Computed values

crystal & symmetry & system & method & remark & result & experiment \\
\hline
substitutional Rh on the Cu site in amorphous Cu$_{50}$Zr$_{50}$ & - & averaged over sites & PBEsol on r2SCAN geometries & not checked against measurements; a learned potential made the glass; sites were chosen for an easy hop of the host's atom & dopant–vacancy pair binding energy, adjacent Cu vacancy, positive if attractive 0.14 eV & - \\
Al7 B1 N8 & Cm, No. 8 & La$_\text{B}$ center, alloy with an ordered atomic arrangement & r²SCAN & may be far off, from a poor partition & Bader charge on La for defect charge state q = 0 1.84 e & - \\
CsCl-type LuAu & - & - & RPBE & - & lattice constant a 3.571 angstrom & a = 3.495 Å (CsCl type, 298 K) \\
interstitial B at the Σ7 (321)[-111] symmetric tilt grain boundary in CsCl-type RuAl & - & GB solute coverage = 3.0 atoms nm⁻² & PBEsol + Landauer transport & the same calculation in r2SCAN missed its lab check on pure metals' clean boundaries; the solute changed the boundary's structure; may not be converged & solute-induced increase in specific grain boundary resistance 0.15 fΩ m²; areal resistance 1.22 fΩ m²; mean reflection coefficient for electrons 62.5 %; Landauer G/A 0.5131 ×10¹⁵ S/m² & - \\
amorphous oxide with a metal composition of In:Ga:Zn = 1:3:2 & - & Ga atom (bonded to 5 O at 1.90 to 2.07 Å), quenched, defect-free, sample ID 1 & r2SCAN with semicore states & such values missed their lab check; a learned potential made the glass & nuclear quadrupole coupling constant C_Q of ⁷¹Ga 21.4 MHz & - \\
Si2 Ti1 & Fddd, No. 70 & C54 phase, b < a < c, (011)[01$\bar{1}$] shear, all other stress components relaxed & RPBE & - & Cauchy shear stress τ under 1.4% shear deformation 1.77 GPa; Cauchy shear stress τ under 3.5% shear deformation 4.34 GPa; Cauchy shear stress τ under 7% shear deformation 8.27 GPa; Cauchy shear stress τ under 10.5% shear deformation 12.0 GPa; Cauchy shear stress τ under 14% shear deformation 15.4 GPa; Cauchy shear stress τ under 17.5% shear deformation 17.7 GPa & - \\
otherwise clean GaAs(001)-c(4×4)α & - & reaction PH3(g) + CH3* → PH2* + CH4(g) (exchange with a surface group; the molecule's H atom bonds to the surface group's C atom, and the rest of the molecule stays on the surface) at a surface Ga atom, a neighbouring As bears H, the dimer is the middle one of its block, 1.28 nm² cell & rev-vdW-DF2//r2SCAN+rVV10 & not checked against measurements & activation energy with respect to the adsorbed reactant 1.45 eV; TS energy vs. separated reactants 0.89 eV; backward barrier from the adsorbed products 0.97 eV & - \\
gas-phase reaction Y(iPr)3 → Y(iPr)2 + iPr & - & - & CCSD(T)//PBE0-D3(BJ) & not checked against measurements & BDE at 298 K 254.1 kJ mol⁻¹ & - \\
wurtzite GaN co-doped with Ca (8.33% of cation sites) and Hf (8.33% of cation sites) & - & (0001) thin film under -2% biaxial strain, one quasirandom Ga$_{40}$Ca$_4$Hf$_4$N$_{48}$ supercell & DFT-LDA & the same calculation in HSE06 missed its lab check & calculated energy band gap (counting any defect levels) 1.89 eV & - \\
clean, 2×1-reconstructed (001) face of silicon & - & band of the antisymmetric deformation of SiH3 bonded to Ge (2 modes per cell) at the reacting site after the step SiH4(g) → SiH3* + H* (at neighbouring atoms of two dimers in one row (bare Ge and bare Ge)), A$_{cell}$ = 2.4 nm² & GGA-PBEsol & not checked against measurements; the product may have lower forms & infrared band strength per cell for out-of-plane polarisation 0.6 km/mol & - \\
Ru(CO)$_2$(PH$_3$) → Ru(CO)$_2$ + PH$_3$ (gas phase) & - & - & ωB97M-V//ωB97X-D3(BJ) & not checked against measurements & ΔE$_{diss}$(0 K) 1.34 eV & - \\
the reaction NH2N* → NHN* + H* on W(110) & - & - & optB88-vdW//rev-vdW-DF2 & not checked against measurements & energy change of the surface reaction, each species adsorbed on its own -0.60 eV & - \\
amorphous oxide with a metal composition of In:Ga:Zn = 5:1:3 & - & O atom (bonded to 2 In and 2 Zn; 2.97 Å from the defect) at an O vacancy (charge +2; the missing O was bonded to 3 In; nearest metals In at 2.3 Å, In at 2.6 Å, In at 2.6 Å, Zn at 2.9 Å and In at 2.9 Å) & HSE06 on r2SCAN geometries & such values missed their lab check; a learned potential made the glass; the sign means little, as η is near 1 & nuclear quadrupole coupling constant C_Q of ¹⁷O 1.72 MHz & - \\
amorphous SiO$_2$ dried to 1.4 free OH per nm², with strained Si atoms exposed & - & MoCl5 adsorbed on a full inhibitor layer of (dimethylamino)trimethylsilane (bound by SiMe3(NMe2) → SiC3H9* + C2H6N*; 0.7 per nm²), slab cell with a surface area of 1.45 nm² & transition-state theory on optB88-vdW//r2SCAN+rVV10 & not checked against measurements; one patch of a glass that a learned potential made; the slab has a lower form; with estimated vibrations & E$_a$(molecular desorption, 400 °C) in the Arrhenius rate law 0.98 eV; lg(k$_{des}$/s⁻¹), molecular desorption, T = 250 °C 7.0; lg(k$_{des}$/s⁻¹), molecular desorption, T = 400 °C 9.2; lg(k$_{des}$/s⁻¹), molecular desorption, T = 550 °C 10.5 & - \\
the gas-phase reaction Mo(vtms)(CO)5 → Mo(CO)5 + SiMe3(vinyl) & - & vtms: vinyltrimethylsilane & a collision-limit estimate on r2SCAN-D4//PBE0-D3(BJ) & not checked against measurements & log10(k∞,max/s⁻¹) at 200 °C 6.3; log10(k∞,max/s⁻¹) at 300 °C 8.7; log10(k∞,max/s⁻¹) at 400 °C 10.3 & - \\
single Rh adatom at a B-type step on Rh(111) with Ti in every other edge site & - & - & r2SCAN+rVV10 & the adatom is metastable, as it's lower once it enters or rearranges the surface; the slab's magnetism may be an artefact; the added element's arrangement is assumed & ΔE(terrace → step foot) -1.038 eV & - \\
amorphous In-Ga mixed oxide with a molar In-to-Ga ratio of 1:2 & - & O atom (bonded to 2 In and 1 Ga; 2.71 Å from the defect) at an O vacancy holding one H (charge +1; as H on metal; the missing O was bonded to 1 In and 2 Ga; nearest metals Ga at 1.9 Å, Ga at 2.0 Å, In at 2.3 Å, In at 3.3 Å and Ga at 3.5 Å) & r²SCAN & such values missed their lab check; a learned potential made the glass & nuclear quadrupole coupling constant C_Q of ¹⁷O 4.03 MHz; electric-field-gradient (EFG) asymmetry η 0.35 & - \\
surface reaction iPr-amd(ads) + H$_2$O$_2$(ads) → HiPr-amd(ads) + OOH(ads) on Cu(111) & - & HiPr-amd: N,N'-diisopropylacetamidine, iPr-amd: N,N'-diisopropylacetamidinate & RPBE//rev-vdW-DF2 & - & reaction barrier referenced to the separately adsorbed reactants 0.56 eV & - \\
gaseous MoF2(OH)⁻ & - & triplet, anion of: difluoro(hydroxo)molybdenum & r2SCAN-D4//ωB97X-D3(BJ) & the singlet is spin-contaminated, so the true gap is probably about twice this; a ground state's spin is unsure & E$_{el}$(S = 0) − E$_{el}$(S = 1) 0.36 eV & - \\
amorphous In-Ga mixed oxide with a molar In-to-Ga ratio of 2:1 & - & O atom (bonded to 2 In and 1 Ga; 3.79 Å from the defect) at interstitial H (charge -1; as a hydroxyl; nearest metals Ga at 2.4 Å, In at 2.7 Å, In at 2.8 Å, In at 2.8 Å and In at 3.2 Å) & HSE06 on r2SCAN geometries & such values missed their lab check; a learned potential made the glass; it may ionize in a larger cell; metals trap two of the electrons, and in HSE06 such forms are almost never as stable as charge +1 & nuclear quadrupole coupling constant C_Q of ¹⁷O 5.37 MHz & - \\
amorphous oxide with a metal composition of In:Ga:Zn = 5:1:6 & - & Zn atom (bonded to 3 O and 1 H; to 4 O without the defect; 1.72 Å from the defect) at an O vacancy holding one H (charge +1; as H on metal; the missing O was bonded to 1 In, 1 Ga and 1 Zn; nearest metals Zn at 1.8 Å, Ga at 2.0 Å, In at 2.7 Å, Zn at 3.3 Å and Zn at 3.4 Å) & LAK on r2SCAN geometries & such values missed their lab check; a learned potential made the glass & nuclear quadrupole coupling constant C_Q of ⁶⁷Zn -25.7 MHz & - \\
the gas-phase dissociation tBuF → CH3CFCH3 + CH3 & - & parent molecule: tert-butyl fluoride & PBE0-D3(BJ)//ωB97X-D3(BJ) & not checked against measurements & ΔE$_{diss}$(0 K) 3.63 eV & - \\
3C-SiC & F$\bar{4}$3m, No. 216 & Al$_\text{C}$ center & HSE & - & d$_{NN}$(Al–C) at q = +5 1.97 angstrom; Al off-site displacement, q = +5 1.60 angstrom; d$_{NN}$(Al–C) at q = +4 2.01 angstrom; Al off-site displacement, q = +4 1.52 angstrom; d$_{NN}$(Al–C) at q = +3 2.06 angstrom; Al off-site displacement, q = +3 1.42 angstrom & - \\
NH$_2$-covered Si-terminated NbSi$_2$(10$\bar{1}$2) & - & lateral cell area: 1.53 nm² & RPBE//rev-vdW-DF2 & not checked against measurements & mean formation energy per adsorbate at 0.7 per nm², against NH$_3$(g) and H$_2$(g) -0.79 eV; mean formation energy per adsorbate at 2.0 per nm², against NH$_3$(g) and H$_2$(g) -0.76 eV; mean formation energy per adsorbate at 3.9 per nm², against NH$_3$(g) and H$_2$(g) -0.57 eV; mean formation energy per adsorbate at 5.9 per nm², against NH$_3$(g) and H$_2$(g) -0.46 eV & - \\
Mo(NH$_2$)Br$_3$* dissociation to Mo(NH)Br$_3$* and H* on the Mo/N termination of β-Mo$_2$N(001) & - & - & r2SCAN+rVV10//rev-vdW-DF2 & the same calculation in rev-vdW-DF2 missed its lab check; may include the slab's own magnetism & energy barrier for the surface reaction from the adsorbed initial state 1.64 eV & - \\
reaction of H$_3$PO$_4$ with Si(OSiH$_3$)(OH)$_2$–OSiH$_3$ (model compound for SiO$_2$) that cleaves the Si–O linkage in aqueous solution & - & associative attack at 1 molar etchant, with 3 more water molecules included explicitly & ωB97M-V/SMD//B3LYP-D4 & this method missed its lab check & free energy of the pre-reaction complex with respect to the isolated reactants at 25 °C 21.8 kJ mol⁻¹; free energy of intermediate 1 (adduct) at 25 °C with respect to the separated reactants 54.0 kJ mol⁻¹; ΔG of TS2 vs. separated reactants (H transfer, 25 °C) 69.4 kJ mol⁻¹; Gibbs free energy of the second intermediate (adduct) relative to the separated reactants at 25 °C 66.8 kJ mol⁻¹; Gibbs free energy change from the separated reactants to the product complex at 25 °C 27.0 kJ mol⁻¹ & - \\
Ga1 In1 O4 Zn1 & R3m, No. 160 & Bi$_\text{In}$ center, optimal growth conditions for doping, Bi at 0 eV and In at -1.43 eV on a chemical-potential scale where the pure elements are 0 & r2SCAN with HSE06 band edges & not checked against measurements & ΔE$_f$(q = +2) with the Fermi energy at the VBM -2.34 eV; ΔE$_f$(q = +1) with the Fermi energy at the VBM -0.92 eV; ΔE$_f$(q = 0) with the Fermi energy at the VBM 0.70 eV; defect formation energy E^f for a mid-gap Fermi level 0.59 eV & - \\
2H-WS2 & P63/mmc & Cl on S's site next to a vacancy of S, 2H polytype, at the measured lattice, charge +1, atom: S with 3 W at 2.39 to 2.41 Å, 3.1 Å from the defect & r²SCAN & - & ground-state Bader charge of S -0.65 e; defect-induced change in the Bader charge on sulfur 0.03 e & - \\
free-standing (110) slab of tetragonal (P42/nmc) HfO$_2$ with 6 cation layers & - & indexed with a = 3.6 Å, b = 3.6 Å, c = 5.2 Å, coverage of 2 NH$_3$ per 26 Å² on each surface & r2SCAN+rVV10 & not checked against measurements; the film left that phase as it relaxed, and what it became depends on the search; the phase may yet survive in DFT & (d_1,2 − d$_{bulk}$)/d$_{bulk}$ for cation planes numbered from the surface (mean over both sides of the slab) 4.1 %; (d_2,3 − d$_{bulk}$)/d$_{bulk}$ for cation planes numbered from the surface (mean over both sides of the slab) 4.6 %; (d_3,4 − d$_{bulk}$)/d$_{bulk}$ for cation planes numbered from the surface (mean over both sides of the slab) 4.4 % & - \\
third intermediate in the aqueous cleavage of the Si-O bond of Si(OSiH3)3-OH (a cluster model of SiO2) by HF with H3PO4 & - & 3 further explicit waters, etchant at 1 mol/L, its parts already together, associative path; at this point: adduct & B3LYP-D4/C-PCM & - & silicon–oxygen separation along the bond to the leaving group 1.993 angstrom; Si–F distance to the incoming group 1.688 angstrom; angle of the new bond relative to the bond to the leaving group 177 ° & - \\
Ba1 Hg1 & Pm$\bar{3}$m, No. 221 & r2SCAN-relaxed structure & HSE & - & ballistic-limit conductance per cross-sectional area, current crossing the (001) plane 0.468 ×10¹⁵ S/m²; ballistic-limit conductance per cross-sectional area, current crossing the (110) plane 0.504 ×10¹⁵ S/m²; ballistic-limit conductance per cross-sectional area, current crossing the (111) plane 0.528 ×10¹⁵ S/m² & - \\
otherwise clean Si(001)-2×1, with its top layer of Ge & - & reaction GeH2* → GeH* + H* (decomposition of an adsorbed fragment; the group's H moves to a surface Ge atom that is two bonds from its site) bridging the two atoms of one dimer (Ge and Ge), 2.36 nm² cell & rev-vdW-DF2//r2SCAN+rVV10 & r2SCAN+rVV10 missed its lab check on barriers; a lower path may exist; a state with two lone dangling bonds may have a lower, spin-polarized form & activation energy 0.84 eV; reverse barrier 0.89 eV & - \\